DFT results

crystal & system & functional & remark & result \\
\hline
gaseous PH2I & name: iodophosphine & ωB97X-D3(BJ) & - & Hirshfeld charge on the P atom 0.07 e; Hirshfeld charge on each H atom 0.00 e; Hirshfeld charge on the I atom -0.07 e \\
gaseous PO2Cl⁻ & doublet, anion of: chlorodioxophosphorus & ωB97X-D3(BJ) & - & Hirshfeld charge on the P atom 0.23 e; Hirshfeld charge on each O atom -0.46 e; Hirshfeld charge on the Cl atom -0.31 e; Hirshfeld spin population on the P atom 0.52; Hirshfeld spin population on each O atom 0.16; Hirshfeld spin population on the Cl atom 0.16 \\
gaseous PPhCl2⁻ & doublet, anion of: dichloro(phenyl)phosphine & ωB97X-D3(BJ) & - & Hirshfeld charge on the P atom 0.08 e; Hirshfeld charge on the phenyl ligand -0.27 e; Hirshfeld charge on each Cl atom -0.40 e; Hirshfeld spin population on the P atom 0.76; Hirshfeld spin population on the phenyl ligand 0.12; Hirshfeld spin population on each Cl atom 0.06 \\
gaseous PClBr2⁺ & doublet, cation of: dibromochlorophosphine & ωB97X-D3(BJ) & - & Hirshfeld charge on the P atom 0.38 e; Hirshfeld charge on the Cl atom 0.16 e; Hirshfeld charge on each Br atom 0.23 e; Hirshfeld spin population on the P atom 0.50; Hirshfeld spin population on the Cl atom 0.14; Hirshfeld spin population on each Br atom 0.18 \\
gaseous PH(OH)⁺ & singlet, cation of: hydrido(hydroxo)phosphorus & ωB97X-D3(BJ) & - & Hirshfeld charge on the P atom 0.74 e; Hirshfeld charge on the lone H on the central P 0.08 e; Hirshfeld charge on the hydroxo ligand 0.18 e \\
gaseous PBr3 & name: phosphorus tribromide & ωB97X-D3(BJ) & - & Hirshfeld charge on the P atom 0.18 e; Hirshfeld charge on each Br atom -0.06 e \\
gaseous PH2Br⁺ & doublet, cation of: bromophosphine & ωB97X-D3(BJ) & - & Hirshfeld charge on the P atom 0.49 e; Hirshfeld charge on each H atom 0.11 e; Hirshfeld charge on the Br atom 0.30 e; Hirshfeld spin population on the P atom 0.66; Hirshfeld spin population on each H atom 0.04; Hirshfeld spin population on the Br atom 0.25 \\
gaseous P(NH2) & name: amidophosphorus & ωB97X-D3(BJ) & a ground state's spin is unsure & Hirshfeld charge on the P atom 0.01 e; Hirshfeld charge on the amido ligand -0.01 e; Hirshfeld spin population on the P atom 1.71; Hirshfeld spin population on the amido ligand 0.29 \\
gaseous PI2 & name: phosphorus diiodide & ωB97X-D3(BJ) & - & Hirshfeld charge on the P atom 0.05 e; Hirshfeld charge on each I atom -0.02 e; Hirshfeld spin population on the P atom 0.74; Hirshfeld spin population on each I atom 0.13 \\
gaseous PHCl2⁻ & doublet, anion of: dichlorophosphine & ωB97X-D3(BJ) & - & Hirshfeld charge on the P atom -0.04 e; Hirshfeld charge on the H atom -0.03 e; Hirshfeld charge on each Cl atom -0.47 e; Hirshfeld spin population on the P atom 0.83; Hirshfeld spin population on the H atom 0.03; Hirshfeld spin population on each Cl atom 0.07 \\
gaseous PF2Br⁺ & doublet, cation of: bromodifluorophosphine & ωB97X-D3(BJ) & - & Hirshfeld charge on the P atom 0.67 e; Hirshfeld charge on each F atom 0.00 e; Hirshfeld charge on the Br atom 0.33 e; Hirshfeld spin population on the P atom 0.58; Hirshfeld spin population on each F atom 0.08; Hirshfeld spin population on the Br atom 0.25 \\
gaseous P(SiH3)3⁻ & doublet, anion of: tris(silyl)phosphine & ωB97X-D3(BJ) & the ion is at best metastable & Hirshfeld charge on the P atom -0.32 e; least positive Hirshfeld charge on one silyl ligand -0.38 e; most positive Hirshfeld charge on one silyl ligand -0.16 e; Hirshfeld spin population on the P atom 0.28; lowest Hirshfeld spin population on one silyl ligand 0.07; highest Hirshfeld spin population on one silyl ligand 0.58 \\
gaseous PMe2⁻ & singlet, anion of: dimethylphosphorus & ωB97X-D3(BJ) & - & Hirshfeld charge on the P atom -0.51 e; Hirshfeld charge on each methyl ligand -0.24 e \\
gaseous P(SH)3⁺ & doublet, cation of: tris(sulfanyl)phosphine & ωB97X-D3(BJ) & - & Hirshfeld charge on the P atom 0.28 e; Hirshfeld charge on each sulfanyl ligand 0.24 e; Hirshfeld spin population on the P atom 0.45; Hirshfeld spin population on each sulfanyl ligand 0.19 \\
gaseous PMe2Ph⁺ & doublet, cation of: dimethyl(phenyl)phosphine & ωB97X-D3(BJ) & - & Hirshfeld charge on the P atom 0.42 e; Hirshfeld charge on each methyl ligand 0.15 e; Hirshfeld charge on the phenyl ligand 0.28 e; Hirshfeld spin population on the P atom 0.61; Hirshfeld spin population on each methyl ligand 0.08; Hirshfeld spin population on the phenyl ligand 0.23 \\
gaseous PO2(OH) & name: hydroxodioxophosphorus & ωB97X-D3(BJ) & - & Hirshfeld charge on the P atom 0.65 e; Hirshfeld charge on each lone O on the central P -0.33 e; Hirshfeld charge on the hydroxo ligand 0.03 e \\